First-principles data

PET-OMat-S (machine-learned potential) gives CdZnO2 (Pmc21) (+0.75% biaxial strain in the (010) plane) a lowest optical phonon at the zone centre (negative if imaginary) of 57.01 cm⁻¹.
GGA-PBEsol predicts that ordered Ge0.5Si0.5C (R3m) has a lowest optical phonon at the zone centre (negative if imaginary) of 203.3 cm⁻¹, a mean electronic relative permittivity of 7.482, a long-wavelength refractive index (mean over directions) of 2.735 and a birefringence (extraordinary less ordinary index) of 0.023.
vdW-DF-cx gives NbPI (P-6m2) a lowest optical phonon at the zone centre (negative if imaginary) of 21.44 cm⁻¹.
PBE+D3 gives calcium hydride bromide (P4/nmm) a lowest optical phonon at the zone centre (negative if imaginary) of 77.86 cm⁻¹.
GGA-PBEsol predicts that aluminum antimonide (+3% biaxial strain parallel to (111)) has a lowest optical phonon at the zone centre (negative if imaginary) of 292.1 cm⁻¹.
r2SCAN meta-GGA gives ferruccite (sodium tetrafluoroborate) (Cmcm) a lowest optical phonon at the zone centre (negative if imaginary) of 40.21 cm⁻¹, a mean electronic relative permittivity of 1.753 and a long-wavelength refractive index (mean over directions) of 1.324. In experiments on NaBF4 (Cmcm), the refractive index is 1.307 (at 589 nm, greatest principal value).
GGA-PBE predicts that HgCd2Se3 (I-4m2) has a lowest optical phonon at the zone centre (negative if imaginary) of 23.31 cm⁻¹.
WC predicts that B2AsSb (P-4m2) (-1% biaxial strain parallel to (001)) has a lowest optical phonon at the zone centre (negative if imaginary) of 152.3 cm⁻¹.
PET-OMat-S (machine-learned potential) gives GaAlAsSb (R3m) (-1% biaxial strain in the (0001) plane) a lowest optical phonon at the zone centre (negative if imaginary) of 50.92 cm⁻¹.
GGA-PBEsol predicts that Li2SO4 (Cmcm) has a lowest optical phonon at the zone centre (negative if imaginary) of 113.4 cm⁻¹, a mean electronic relative permittivity of 2.611 and a long-wavelength refractive index (mean over directions) of 1.616. Experimentally, Li2SO4 (monoclinic) has a refractive index of 1.465 (at 589 nm, single value).
PET-OMAD-S (machine-learned potential) gives ordered Na2Mg0.5Cd0.5 (I422) a lowest optical phonon at the zone centre (negative if imaginary) of 59.84 cm⁻¹.
rigid-ion Morse (force field) predicts that scandium aluminate (R3c) has a lowest optical phonon at the zone centre (negative if imaginary) of 216.0 cm⁻¹.